Relaxed structures from a DFT study of SiH2I adsorbed on Si-terminated NbSi2(10-12) precovered with 7.8 CH3 per nm²

They can include metastable forms and reference structures, such as a clean host or a free molecule. Learned potentials proposed many of the starting structures, and made any amorphous part.

A slab (C12H36Nb27Si60), relaxed in rev-vdW-DF2 with the first 45 atoms held:
135
Lattice="14.3393 0 0 -4.658 10.7008 0 0 0 25" pbc="T T F"
Si 10.837 1.617 6
Si 6.56 2.243 6.037
Si -0.275 5.184 6
Si 9.787 5.81 6.037
Si 2.952 8.751 6
Si -1.325 9.377 6.037
Si 13.782 0.504 6.487
Si 2.67 4.071 6.487
Si 5.897 7.638 6.487
Nb 8.364 0.541 6.881
Si 4.105 1.081 6.863
Nb 11.592 4.108 6.881
Si 7.332 4.648 6.863
Nb 0.479 7.674 6.881
Si 10.559 8.215 6.863
Nb 0.284 2.986 7.313
Nb 3.511 6.553 7.313
Nb 6.738 10.12 7.313
Nb 1.702 0.082 7.744
Nb 4.929 3.648 7.744
Nb 8.156 7.215 7.744
Si 9.119 3.031 7.763
Si -1.993 6.598 7.763
Si 1.234 10.165 7.763
Si 12.238 1.901 8.138
Si 1.126 5.468 8.138
Si 4.353 9.035 8.138
Si 6.803 2.023 8.588
Si 2.526 2.649 8.626
Si 10.03 5.59 8.588
Si 5.753 6.216 8.626
Si -1.082 9.157 8.588
Si 8.981 9.783 8.626
Si 9.748 0.911 9.076
Si -1.364 4.478 9.076
Si 1.863 8.045 9.076
Nb 4.331 0.947 9.47
Si 0.071 1.487 9.451
Nb 7.558 4.514 9.47
Si 3.298 5.054 9.451
Nb 10.785 8.081 9.47
Si 6.525 8.621 9.451
Nb 10.589 3.393 9.901
Nb -0.523 6.96 9.901
Nb 2.704 10.526 9.901
Si 5.094 3.432 10.316
Nb 0.906 4.078 10.283
Si 8.339 7.03 10.345
Nb 4.124 7.621 10.293
Si -2.828 10.567 10.335
Nb 12.025 0.499 10.405
Si 8.195 2.297 10.676
Si 11.44 5.852 10.716
Si 0.309 9.426 10.687
Si 12.86 3.106 11.098
Si 1.724 6.644 11.134
Si 2.739 2.445 11.218
Si 5.934 5.974 11.244
Si 4.95 10.187 11.279
Si 9.121 9.595 11.48
Si 5.69 1.328 11.787
Si 8.952 4.9 11.775
Si -2.259 8.494 11.845
Nb 0.344 1.459 11.954
Si 10.343 1.871 12.042
Nb 3.507 4.967 11.973
Nb 6.688 8.432 11.988
Si -0.681 5.431 12.12
Si 2.496 9.031 12.133
Nb 3.352 0.224 12.38
Nb 6.594 3.743 12.412
Nb 9.767 7.286 12.552
Nb 7.941 0.872 12.808
Si 1.224 4.018 12.846
Nb 11.29 4.313 12.836
Nb 0.069 7.938 12.776
Si 4.165 7.455 12.928
Si 12.405 1.415 13.229
Si 4.196 2.77 13.171
Si 7.377 6.263 13.18
Si -3.646 10.035 13.352
Si 8.929 3.14 13.534
Si -2.195 6.688 13.548
Si 0.983 10.211 13.601
Si 2.022 6.407 13.766
Si -0.771 3.428 13.961
H 9.61 0.458 14.229
Si 5.687 8.77 14.339
H 3.533 9.977 14.44
H 6.332 4.162 14.496
H 3.163 0.759 14.561
C 6.614 5.258 14.634
C 3.45 1.847 14.679
C 4.551 10.267 14.765
H 10.854 4.412 14.927
H 5.663 5.723 14.93
C 9.469 7.28 14.887
H -0.252 7.944 14.892
H 7.5 10.295 14.92
C 12.132 0.693 14.988
H 2.521 2.353 14.976
C 9.924 3.759 15.055
C -1.225 7.363 15.054
H 8.685 8.02 15.113
H 9.135 6.323 15.313
C -3.748 10.162 15.266
C 1.349 10.657 15.444
H 0.946 0.534 15.508
H 11.202 1.003 15.479
H 4.163 1.855 15.515
H 7.297 5.23 15.496
H 10.359 7.564 15.463
H 6.507 0.927 15.61
H 12.976 1.004 15.616
H 10.264 2.893 15.641
C 2.354 6.101 15.634
H -1.843 8.052 15.642
H 9.292 4.393 15.692
H -0.92 6.519 15.689
H 9.681 9.734 15.698
C -0.458 3.42 15.849
H 3.117 5.322 15.787
H -2.882 9.686 15.75
H 4.497 10.545 15.828
H 1.978 9.866 15.878
H 0.396 10.665 15.995
H 0.326 2.706 16.146
H 2.714 7.041 16.083
C 5.948 8.08 16.107
H -0.127 4.422 16.158
H 1.439 5.807 16.169
H 6.745 7.336 16.198
H -1.378 3.182 16.402
H 5.019 7.662 16.526
H 6.228 8.944 16.733
